Relaxed structures from a DFT study of Al(iPr-amd)I2 adsorbed on Al/Cu-terminated η2-CuAl(001) (axes b < c < a)

They can include metastable forms and reference structures, such as a clean host or a free molecule. Learned potentials proposed many of the starting structures, and made any amorphous part.

A slab (Al73C8Cu66H17I2N2), relaxed in rev-vdW-DF2 with the first 96 atoms held:
168
Lattice="12.7364 0 0 -3.9308 11.6078 0 0 0 30" pbc="T T F"
Al 2.988 1.012 6
Al 9.356 1.012 6
Cu 0.957 2.48 6.026
Cu 7.325 2.48 6.026
Al 1.677 4.881 6
Al 8.045 4.881 6
Cu -0.354 6.35 6.026
Cu 6.015 6.35 6.026
Al 0.367 8.75 6
Al 6.735 8.75 6
Cu -1.664 10.219 6.026
Cu 4.704 10.219 6.026
Al 0.236 0.08 6.053
Al 6.604 0.08 6.053
Al -1.074 3.949 6.053
Al 5.294 3.949 6.053
Al -2.385 7.819 6.053
Al 3.984 7.819 6.053
Cu 3.058 3.192 7.314
Cu 9.426 3.192 7.314
Cu 1.748 7.061 7.314
Cu 8.116 7.061 7.314
Cu 0.438 10.931 7.314
Cu 6.806 10.931 7.314
Cu 5.284 1.789 7.399
Cu 11.652 1.789 7.399
Cu 3.973 5.659 7.399
Cu 10.341 5.659 7.399
Cu 2.663 9.528 7.399
Cu 9.031 9.528 7.399
Al 0.909 2.464 8.638
Al 7.277 2.464 8.638
Al -0.401 6.334 8.638
Al 5.967 6.334 8.638
Al -1.711 10.203 8.638
Al 4.657 10.203 8.638
Al 3.487 1.181 8.86
Al 9.855 1.181 8.86
Al 2.177 5.05 8.86
Al 8.545 5.05 8.86
Al 0.866 8.919 8.86
Al 7.235 8.919 8.86
Al 4.754 3.767 9.083
Al 11.123 3.767 9.083
Al 3.444 7.636 9.083
Al 9.812 7.636 9.083
Al 2.134 11.505 9.083
Al 8.502 11.505 9.083
Cu 1.69 0.572 10.321
Cu 8.059 0.572 10.321
Cu 0.38 4.442 10.321
Cu 6.748 4.442 10.321
Cu -0.93 8.311 10.321
Cu 5.438 8.311 10.321
Cu 2.605 3.039 10.406
Cu 8.974 3.039 10.406
Cu 1.295 6.908 10.406
Cu 7.663 6.908 10.406
Cu -0.015 10.777 10.406
Cu 6.353 10.777 10.406
Al 3.986 1.35 11.72
Al 10.354 1.35 11.72
Al 0.37 2.282 11.668
Al 6.738 2.282 11.668
Cu 4.707 3.75 11.694
Cu 11.075 3.75 11.694
Al 2.676 5.219 11.72
Al 9.044 5.219 11.72
Al -0.941 6.151 11.668
Al 5.427 6.151 11.668
Cu 3.397 7.62 11.694
Cu 9.765 7.62 11.694
Al 1.366 9.088 11.72
Al 7.734 9.088 11.72
Al -2.251 10.02 11.668
Al 4.117 10.02 11.668
Cu 2.086 11.489 11.694
Cu 8.455 11.489 11.694
Cu 1.75 0.593 12.982
Cu 8.119 0.593 12.982
Cu 0.44 4.462 12.982
Cu 6.808 4.462 12.982
Cu -0.87 8.331 12.982
Cu 5.498 8.331 12.982
Cu 2.666 3.059 13.067
Cu 9.034 3.059 13.067
Cu 1.355 6.928 13.067
Cu 7.723 6.928 13.067
Cu 0.045 10.798 13.067
Cu 6.413 10.798 13.067
Al 4.659 3.734 14.305
Al 11.028 3.734 14.305
Al 3.349 7.604 14.305
Al 9.717 7.604 14.305
Al 2.039 11.473 14.305
Al 8.407 11.473 14.305
Al 7.219 2.443 14.545
Al -0.46 6.323 14.539
Al 5.889 6.31 14.543
Al -1.768 10.18 14.543
Al 4.575 10.167 14.529
Al 0.884 2.442 14.573
Al 3.448 1.136 14.749
Al 9.799 1.156 14.766
Al 8.479 5.032 14.78
Al 2.135 5.056 14.763
Al 0.816 8.913 14.75
Al 7.163 8.903 14.788
Cu 1.226 0.436 16.147
Cu 5.44 1.842 16.074
Cu 11.812 1.845 16.055
Cu -0.075 4.272 16.117
Cu 10.504 5.706 16.078
Cu 4.109 5.762 16.107
Cu 2.829 9.53 16.101
Cu 9.189 9.584 16.074
Cu 7.595 0.405 16.163
Cu 6.263 4.277 16.183
Cu -1.395 8.143 16.154
Cu 4.969 8.153 16.201
Al 3.9 3.494 17.074
Al 1.345 11.221 17.092
Cu 3.316 1.123 17.244
Al 10.401 3.516 17.185
Al 9.075 7.378 17.176
Cu 0.716 8.822 17.242
Al 7.796 11.274 17.21
Cu 9.715 1.139 17.279
Al 7.717 2.603 17.311
Cu 1.996 4.995 17.254
Cu 8.396 4.988 17.296
Al 6.411 6.476 17.288
Cu 7.108 8.873 17.306
Al -1.297 10.338 17.308
Al 5.148 10.368 17.251
Al -0.019 6.456 17.381
Al 2.8 7.421 17.549
Al 1.24 2.59 17.556
H 3.408 10.027 19.163
Al 1.866 5.555 19.506
N 2.856 7.359 19.647
H 5.318 3.724 19.664
H 1.345 8.758 19.84
H 5.429 8.066 19.978
I 0.573 2.063 20.07
H 3.83 2.808 20.081
C 3.157 9.836 20.218
I -0.6 6.025 20.342
C 3.856 6.67 20.361
C 2.305 8.579 20.361
C 4.7 3.342 20.494
H 2.585 10.706 20.578
N 3.457 5.461 20.672
H 5.989 6.515 20.653
C 5.188 7.266 20.689
H 4.089 9.787 20.799
H 5.307 2.616 21.057
C 4.255 4.477 21.414
H 5.176 7.694 21.706
H 5.147 4.985 21.813
C 2.025 8.301 21.838
H 1.443 7.383 21.988
H 2.511 3.46 22.22
H 1.442 9.135 22.256
H 2.958 8.228 22.42
C 3.414 3.971 22.587
H 3.998 3.254 23.182
H 3.108 4.8 23.241

A slab (Al73C8Cu66H17I2N2), relaxed in rev-vdW-DF2 with the first 96 atoms held:
168
Lattice="12.7364 0 0 -3.9308 11.6078 0 0 0 30" pbc="T T F"
Al 2.988 1.012 6
Al 9.356 1.012 6
Cu 0.957 2.48 6.026
Cu 7.325 2.48 6.026
Al 1.677 4.881 6
Al 8.045 4.881 6
Cu -0.354 6.35 6.026
Cu 6.015 6.35 6.026
Al 0.367 8.75 6
Al 6.735 8.75 6
Cu -1.664 10.219 6.026
Cu 4.704 10.219 6.026
Al 0.236 0.08 6.053
Al 6.604 0.08 6.053
Al -1.074 3.949 6.053
Al 5.294 3.949 6.053
Al -2.385 7.819 6.053
Al 3.984 7.819 6.053
Cu 3.058 3.192 7.314
Cu 9.426 3.192 7.314
Cu 1.748 7.061 7.314
Cu 8.116 7.061 7.314
Cu 0.438 10.931 7.314
Cu 6.806 10.931 7.314
Cu 5.284 1.789 7.399
Cu 11.652 1.789 7.399
Cu 3.973 5.659 7.399
Cu 10.341 5.659 7.399
Cu 2.663 9.528 7.399
Cu 9.031 9.528 7.399
Al 0.909 2.464 8.638
Al 7.277 2.464 8.638
Al -0.401 6.334 8.638
Al 5.967 6.334 8.638
Al -1.711 10.203 8.638
Al 4.657 10.203 8.638
Al 3.487 1.181 8.86
Al 9.855 1.181 8.86
Al 2.177 5.05 8.86
Al 8.545 5.05 8.86
Al 0.866 8.919 8.86
Al 7.235 8.919 8.86
Al 4.754 3.767 9.083
Al 11.123 3.767 9.083
Al 3.444 7.636 9.083
Al 9.812 7.636 9.083
Al 2.134 11.505 9.083
Al 8.502 11.505 9.083
Cu 1.69 0.572 10.321
Cu 8.059 0.572 10.321
Cu 0.38 4.442 10.321
Cu 6.748 4.442 10.321
Cu -0.93 8.311 10.321
Cu 5.438 8.311 10.321
Cu 2.605 3.039 10.406
Cu 8.974 3.039 10.406
Cu 1.295 6.908 10.406
Cu 7.663 6.908 10.406
Cu -0.015 10.777 10.406
Cu 6.353 10.777 10.406
Al 3.986 1.35 11.72
Al 10.354 1.35 11.72
Al 0.37 2.282 11.668
Al 6.738 2.282 11.668
Cu 4.707 3.75 11.694
Cu 11.075 3.75 11.694
Al 2.676 5.219 11.72
Al 9.044 5.219 11.72
Al -0.941 6.151 11.668
Al 5.427 6.151 11.668
Cu 3.397 7.62 11.694
Cu 9.765 7.62 11.694
Al 1.366 9.088 11.72
Al 7.734 9.088 11.72
Al -2.251 10.02 11.668
Al 4.117 10.02 11.668
Cu 2.086 11.489 11.694
Cu 8.455 11.489 11.694
Cu 1.75 0.593 12.982
Cu 8.119 0.593 12.982
Cu 0.44 4.462 12.982
Cu 6.808 4.462 12.982
Cu -0.87 8.331 12.982
Cu 5.498 8.331 12.982
Cu 2.666 3.059 13.067
Cu 9.034 3.059 13.067
Cu 1.355 6.928 13.067
Cu 7.723 6.928 13.067
Cu 0.045 10.798 13.067
Cu 6.413 10.798 13.067
Al 4.659 3.734 14.305
Al 11.028 3.734 14.305
Al 3.349 7.604 14.305
Al 9.717 7.604 14.305
Al 2.039 11.473 14.305
Al 8.407 11.473 14.305
Al 0.842 2.44 14.545
Al 7.213 2.433 14.546
Al -0.465 6.309 14.55
Al 5.923 6.313 14.566
Al -1.765 10.187 14.553
Al 4.642 10.214 14.623
Al 7.195 8.899 14.73
Al 3.412 1.167 14.78
Al 9.775 1.188 14.776
Al 2.113 5.029 14.779
Al 8.49 5.012 14.755
Al 0.817 8.891 14.763
Cu 9.187 9.556 16.046
Cu 5.428 1.847 16.072
Cu 11.792 1.838 16.077
Cu 4.13 5.71 16.084
Cu 10.474 5.727 16.083
Cu -1.413 8.142 16.143
Cu 2.828 9.568 16.099
Cu 1.191 0.4 16.183
Cu 7.584 0.358 16.241
Cu -0.102 4.282 16.166
Cu 6.263 4.296 16.178
Cu 4.946 8.165 16.166
Al 1.271 11.222 17.019
Al 10.336 3.51 17.139
Al 2.664 7.359 17.144
Al 7.653 11.203 17.087
Al 3.978 3.501 17.163
Cu 7.054 8.852 17.189
Cu 3.289 1.124 17.294
Cu 9.676 1.105 17.288
Al 1.305 2.604 17.325
Al 7.694 2.609 17.294
Cu 2.002 4.988 17.291
Cu 8.361 5.02 17.251
Al -0.012 6.464 17.34
Cu 0.676 8.842 17.262
Al 9.086 7.403 17.351
Al -1.344 10.316 17.352
Al 6.335 6.472 17.461
Al 5.032 10.279 17.738
H 2.677 9.949 18.902
Al 7.156 8.751 19.493
H 12.338 0.555 19.71
H 6.859 0.785 19.742
N 4.54 10.231 19.692
C 3.059 10.213 19.904
H 1.365 11.554 19.87
I 9.637 7.736 20.131
H -3.356 10.71 20.096
C 2.405 11.562 20.24
I 5.703 6.593 20.293
H 2.962 8.104 20.43
C 8.796 11.536 20.529
N 6.686 10.242 20.601
C 5.37 10.537 20.695
H 1.482 9.034 20.776
C 2.583 9.068 20.799
H 0.683 0.545 21.123
H 6.283 0.169 21.316
C 7.651 11.036 21.412
H 11.053 0.329 21.757
H 8.691 0.706 21.756
H 2.897 9.171 21.849
C 4.872 11.233 21.941
H 3.893 10.851 22.233
H 8.741 9.393 22.35
C 8.15 10.272 22.64
H 5.553 11.089 22.785
H 7.315 9.923 23.264
H 8.791 10.924 23.253

A slab (Al73C8Cu66H17I2N2), relaxed in rev-vdW-DF2 with the first 96 atoms held:
168
Lattice="12.7364 0 0 -3.9308 11.6078 0 0 0 30" pbc="T T F"
Al 2.988 1.012 6
Al 9.356 1.012 6
Cu 0.957 2.48 6.026
Cu 7.325 2.48 6.026
Al 1.677 4.881 6
Al 8.045 4.881 6
Cu -0.354 6.35 6.026
Cu 6.015 6.35 6.026
Al 0.367 8.75 6
Al 6.735 8.75 6
Cu -1.664 10.219 6.026
Cu 4.704 10.219 6.026
Al 0.236 0.08 6.053
Al 6.604 0.08 6.053
Al -1.074 3.949 6.053
Al 5.294 3.949 6.053
Al -2.385 7.819 6.053
Al 3.984 7.819 6.053
Cu 3.058 3.192 7.314
Cu 9.426 3.192 7.314
Cu 1.748 7.061 7.314
Cu 8.116 7.061 7.314
Cu 0.438 10.931 7.314
Cu 6.806 10.931 7.314
Cu 5.284 1.789 7.399
Cu 11.652 1.789 7.399
Cu 3.973 5.659 7.399
Cu 10.341 5.659 7.399
Cu 2.663 9.528 7.399
Cu 9.031 9.528 7.399
Al 0.909 2.464 8.638
Al 7.277 2.464 8.638
Al -0.401 6.334 8.638
Al 5.967 6.334 8.638
Al -1.711 10.203 8.638
Al 4.657 10.203 8.638
Al 3.487 1.181 8.86
Al 9.855 1.181 8.86
Al 2.177 5.05 8.86
Al 8.545 5.05 8.86
Al 0.866 8.919 8.86
Al 7.235 8.919 8.86
Al 4.754 3.767 9.083
Al 11.123 3.767 9.083
Al 3.444 7.636 9.083
Al 9.812 7.636 9.083
Al 2.134 11.505 9.083
Al 8.502 11.505 9.083
Cu 1.69 0.572 10.321
Cu 8.059 0.572 10.321
Cu 0.38 4.442 10.321
Cu 6.748 4.442 10.321
Cu -0.93 8.311 10.321
Cu 5.438 8.311 10.321
Cu 2.605 3.039 10.406
Cu 8.974 3.039 10.406
Cu 1.295 6.908 10.406
Cu 7.663 6.908 10.406
Cu -0.015 10.777 10.406
Cu 6.353 10.777 10.406
Al 3.986 1.35 11.72
Al 10.354 1.35 11.72
Al 0.37 2.282 11.668
Al 6.738 2.282 11.668
Cu 4.707 3.75 11.694
Cu 11.075 3.75 11.694
Al 2.676 5.219 11.72
Al 9.044 5.219 11.72
Al -0.941 6.151 11.668
Al 5.427 6.151 11.668
Cu 3.397 7.62 11.694
Cu 9.765 7.62 11.694
Al 1.366 9.088 11.72
Al 7.734 9.088 11.72
Al -2.251 10.02 11.668
Al 4.117 10.02 11.668
Cu 2.086 11.489 11.694
Cu 8.455 11.489 11.694
Cu 1.75 0.593 12.982
Cu 8.119 0.593 12.982
Cu 0.44 4.462 12.982
Cu 6.808 4.462 12.982
Cu -0.87 8.331 12.982
Cu 5.498 8.331 12.982
Cu 2.666 3.059 13.067
Cu 9.034 3.059 13.067
Cu 1.355 6.928 13.067
Cu 7.723 6.928 13.067
Cu 0.045 10.798 13.067
Cu 6.413 10.798 13.067
Al 4.659 3.734 14.305
Al 11.028 3.734 14.305
Al 3.349 7.604 14.305
Al 9.717 7.604 14.305
Al 2.039 11.473 14.305
Al 8.407 11.473 14.305
Al -0.49 6.314 14.507
Al 5.91 6.316 14.545
Al -1.775 10.191 14.545
Al 0.901 2.444 14.603
Al 7.224 2.443 14.554
Al 4.59 10.181 14.553
Al 3.445 1.138 14.75
Al 2.131 5.061 14.727
Al 9.796 1.159 14.781
Al 8.488 5.03 14.777
Al 0.804 8.891 14.775
Al 7.169 8.9 14.779
Cu 11.813 1.845 16.102
Cu 5.425 1.864 16.075
Cu -0.085 4.251 16.146
Cu 6.277 4.289 16.145
Cu 4.129 5.722 16.057
Cu 10.504 5.717 16.087
Cu 2.819 9.546 16.099
Cu 9.184 9.583 16.078
Cu 1.197 0.447 16.213
Cu 7.576 0.41 16.166
Cu 4.967 8.145 16.156
Cu -1.4 8.155 16.171
Al 10.315 3.496 17.089
Al 9.027 7.373 17.143
Al 7.679 11.225 17.098
Al 1.365 11.262 17.134
Cu 3.303 1.176 17.242
Cu 2.042 4.981 17.178
Al 0.128 6.494 17.195
Cu 9.666 1.119 17.293
Al 7.659 2.603 17.349
Al 4.055 3.543 17.341
Cu 8.371 4.997 17.294
Cu 0.722 8.869 17.284
Cu 7.06 8.851 17.296
Al -1.269 10.369 17.287
Al 6.344 6.458 17.351
Al 2.795 7.384 17.442
Al 5.036 10.324 17.352
Al 1.269 2.623 17.606
H 0.402 0.183 19.243
Al 2.208 4.659 19.489
H -1.844 5.95 19.573
N 1.112 2.812 19.662
H 2.537 1.359 19.985
H 10.704 3.64 20.053
H 11.379 2.011 20.215
I 4.648 3.701 20.18
I 3.206 7.373 20.176
C 0.676 0.356 20.295
C 0.104 3.584 20.263
C 1.559 1.596 20.441
N 0.517 4.809 20.471
C 11.476 3.044 20.562
C -1.679 6.12 20.649
H 0.332 6.832 20.62
H -2.691 11.079 20.631
H 12.495 0.409 20.899
H -1.981 7.156 20.864
C -0.208 5.964 21.034
H 10.388 5.459 21.217
H 11.26 3.094 21.642
C 1.771 1.928 21.918
H 2.405 2.814 22.055
H 2.268 1.082 22.416
H 0.811 2.097 22.433
C 0.002 5.97 22.551
H 1.073 5.943 22.798
H -0.488 5.103 23.02
H -0.43 6.884 22.983

A slab (Al73C8Cu66H17I2N2), relaxed in rev-vdW-DF2 with the first 96 atoms held:
168
Lattice="12.7364 0 0 -3.9308 11.6078 0 0 0 30" pbc="T T F"
Al 2.988 1.012 6
Al 9.356 1.012 6
Cu 0.957 2.48 6.026
Cu 7.325 2.48 6.026
Al 1.677 4.881 6
Al 8.045 4.881 6
Cu -0.354 6.35 6.026
Cu 6.015 6.35 6.026
Al 0.367 8.75 6
Al 6.735 8.75 6
Cu -1.664 10.219 6.026
Cu 4.704 10.219 6.026
Al 0.236 0.08 6.053
Al 6.604 0.08 6.053
Al -1.074 3.949 6.053
Al 5.294 3.949 6.053
Al -2.385 7.819 6.053
Al 3.984 7.819 6.053
Cu 3.058 3.192 7.314
Cu 9.426 3.192 7.314
Cu 1.748 7.061 7.314
Cu 8.116 7.061 7.314
Cu 0.438 10.931 7.314
Cu 6.806 10.931 7.314
Cu 5.284 1.789 7.399
Cu 11.652 1.789 7.399
Cu 3.973 5.659 7.399
Cu 10.341 5.659 7.399
Cu 2.663 9.528 7.399
Cu 9.031 9.528 7.399
Al 0.909 2.464 8.638
Al 7.277 2.464 8.638
Al -0.401 6.334 8.638
Al 5.967 6.334 8.638
Al -1.711 10.203 8.638
Al 4.657 10.203 8.638
Al 3.487 1.181 8.86
Al 9.855 1.181 8.86
Al 2.177 5.05 8.86
Al 8.545 5.05 8.86
Al 0.866 8.919 8.86
Al 7.235 8.919 8.86
Al 4.754 3.767 9.083
Al 11.123 3.767 9.083
Al 3.444 7.636 9.083
Al 9.812 7.636 9.083
Al 2.134 11.505 9.083
Al 8.502 11.505 9.083
Cu 1.69 0.572 10.321
Cu 8.059 0.572 10.321
Cu 0.38 4.442 10.321
Cu 6.748 4.442 10.321
Cu -0.93 8.311 10.321
Cu 5.438 8.311 10.321
Cu 2.605 3.039 10.406
Cu 8.974 3.039 10.406
Cu 1.295 6.908 10.406
Cu 7.663 6.908 10.406
Cu -0.015 10.777 10.406
Cu 6.353 10.777 10.406
Al 3.986 1.35 11.72
Al 10.354 1.35 11.72
Al 0.37 2.282 11.668
Al 6.738 2.282 11.668
Cu 4.707 3.75 11.694
Cu 11.075 3.75 11.694
Al 2.676 5.219 11.72
Al 9.044 5.219 11.72
Al -0.941 6.151 11.668
Al 5.427 6.151 11.668
Cu 3.397 7.62 11.694
Cu 9.765 7.62 11.694
Al 1.366 9.088 11.72
Al 7.734 9.088 11.72
Al -2.251 10.02 11.668
Al 4.117 10.02 11.668
Cu 2.086 11.489 11.694
Cu 8.455 11.489 11.694
Cu 1.75 0.593 12.982
Cu 8.119 0.593 12.982
Cu 0.44 4.462 12.982
Cu 6.808 4.462 12.982
Cu -0.87 8.331 12.982
Cu 5.498 8.331 12.982
Cu 2.666 3.059 13.067
Cu 9.034 3.059 13.067
Cu 1.355 6.928 13.067
Cu 7.723 6.928 13.067
Cu 0.045 10.798 13.067
Cu 6.413 10.798 13.067
Al 4.659 3.734 14.305
Al 11.028 3.734 14.305
Al 3.349 7.604 14.305
Al 9.717 7.604 14.305
Al 2.039 11.473 14.305
Al 8.407 11.473 14.305
Al 0.829 2.443 14.539
Al 7.227 2.454 14.546
Al -0.483 6.295 14.536
Al 5.91 6.315 14.546
Al -1.772 10.178 14.543
Al 4.623 10.173 14.565
Al 9.822 1.181 14.738
Al 8.499 5.051 14.748
Al 3.421 1.164 14.776
Al 2.102 5.031 14.789
Al 0.811 8.894 14.777
Al 7.186 8.877 14.761
Cu 7.595 0.403 16.109
Cu 5.445 1.837 16.069
Cu 11.787 1.895 16.099
Cu 6.289 4.272 16.147
Cu 10.513 5.647 16.117
Cu 4.131 5.708 16.07
Cu 2.831 9.584 16.084
Cu 9.186 9.576 16.075
Cu 1.207 0.406 16.172
Cu -0.097 4.276 16.212
Cu -1.396 8.139 16.168
Cu 4.968 8.168 16.185
Al 9.031 7.346 17.099
Al 7.65 11.242 17.066
Cu 9.666 1.135 17.205
Al 4.018 3.505 17.174
Cu 8.404 4.945 17.241
Al 2.716 7.385 17.182
Al 1.401 11.255 17.178
Cu 3.336 1.118 17.291
Al 1.353 2.6 17.28
Cu 2.045 4.993 17.306
Al 0.076 6.489 17.267
Al 6.394 6.459 17.309
Cu 0.722 8.872 17.29
Cu 7.07 8.861 17.264
Al -1.273 10.342 17.306
Al 7.658 2.587 17.399
Al 5.014 10.342 17.513
Al 10.452 3.502 17.59
H -1.653 6.031 19.213
Al 9.484 1.483 19.514
H 8.68 10.944 19.558
N 10.51 3.357 19.667
H 0.382 3.974 19.912
H 9.025 4.774 19.9
H 1.039 0.497 20.24
I 6.993 2.311 20.203
I 4.634 10.305 20.233
C 11.508 2.64 20.348
C -1.885 5.825 20.27
C 9.989 4.572 20.405
C -3.673 11.375 20.497
N 11.107 1.42 20.618
C 0.098 3.245 20.684
H 10.293 6.693 20.654
H 0.888 2.492 20.774
H -0.943 5.759 20.831
H -3.2 10.556 21.06
C 11.854 0.36 21.325
H 7.173 11.17 21.45
H 0.033 3.782 21.645
C 9.717 4.273 21.881
H 9.129 3.356 22.017
H 9.144 5.104 22.318
H 10.652 4.18 22.456
C 12.286 0.799 22.727
H 0.394 1.501 22.711
H 11.449 1.268 23.264
H 8.671 11.521 23.297
